DFT results

| Formula | Space group | Theory | Result |
|---|---|---|---|
| Ca2MgSe2F2 | R-3m, No. 166 | r²SCAN | total magnetic moment per atom 0.00 μB/atom |
| MnPd3Zn2 | P2/m, No. 10 | r²SCAN | total magnetic moment per atom 0.00 μB/atom |
| Mg3CoV4P16O48 | P2, No. 3 | r²SCANh | Eg (r2SCANh) 1.68 eV |
| CaSO3 | P21/c, No. 14 | r²SCAN | compression modulus 61 GPa |